Computed values

1. rhombohedral AuNiS₂ (R3̄m, #166): r2SCAN unscreened intraband plasma energy 2.43 eV, minimum Drude plasma frequency over polarization directions 1.05 eV, lowest plasmon energy 19.49 eV, opaque-surface solar absorptance α_sol 59 %, VLT (10 nm film) 38 %, width of the hyperbolic region 0.36 eV